gaseous Cu(acac)(CNMe), name: (acetylacetonato)(methyl isocyanide)copper | r2SCAN-D4//ωB97X-D3(BJ) (remark: not checked against measurements; the ion is at best metastable) | anion vertical detachment energy 0.90 eV
EI fragmentation Ru(CO)3(OH2) + e⁻ → [CO]⁺ + Ru(CO)2(OH2) + 2e⁻ (gas phase) | ωB97M-V//ωB97X-D3(BJ) (remark: not checked against measurements) | thermochemical threshold energy at 0 K 15.66 eV